compound & case & functional & magnetic moment within the Ti's atomic spheres (at 9.51 fs) [μB] & magnetic moment within the Ti's atomic spheres (at 20.18 fs) [μB] & magnetic moment within the Ti's atomic spheres (at 32.49 fs) [μB] & magnetic moment within the Ti's atomic spheres (at 44.83 fs) [μB] & magnetic moment within the Ti's atomic spheres (at 61.64 fs) [μB] & magnetic moment within the Ti's atomic spheres (at 84.1 fs) [μB] \\
\hline
initially clean TiN(100) with 5.6/nm² of its N exchanged for O & recoil ejection of Ti from the surface, kick along the outward normal to the Ti atom, which has 3 Ti-N and 2 Ti-O bonds to the surface and lies 0.27 Å below the highest atom, 0.71 nm² cell at 0 K, one trajectory after a recoil of 7.839 eV & r2SCAN molecular dynamics & 0.85 & 1.33 & 1.71 & 2.01 & 2.31 & 2.42 \\